Computed values

At the r2SCAN+rVV10 level, the reaction [C4H9S]* + Ru(EtCp)(NC4H4) → EtCp* + [C4H9S]Ru(NC4H4) (Ru(EtCp)(NC4H4) = (ethylcyclopentadienyl)(pyrrolyl)ruthenium) at a full inhibitor layer of butanethiol (bound by BuSH → C4H9S* + ½ H2; 6.1 per nm²), less one molecule per cell, on bare Cu(111) (1.48 nm² cell) (remark: an inhibitor lifts off the surface, over an unknown barrier; an unconfirmed saddle; includes a rearrangement of the surface) shows a Bader charge on the reacting Cu atom in the transition state of 0.10 e, a Bader charge on the reacting S atom in the transition state of -0.37 e and a Bader charge on the reacting Ru atom in the transition state of 0.77 e.